BEEF-vdW gives CaNiSi3 in I4mm (compare: mixture) a formation energy in BEEF-vdW of -0.434 eV per atom, a spread of the formation energy over BEEF-vdW's ensemble of 0.102 eV per atom, a spread of the energy above the mixture of its competing phases of 43 meV per atom and a share of the ensemble in which it lies below the mixture of its competing phases of 49 %.

HSE06 gives LiTlMoO4 in P6_3 a calculated least direct gap of 5.07 eV.

r²SCAN predicts that NaAg2F6 in P1 has a net moment of 0.05 μB per atom.

r2SCAN+rVV10 predicts that LuO(OH) in Pmn21 has an energy of formation of -2.86 eV per atom.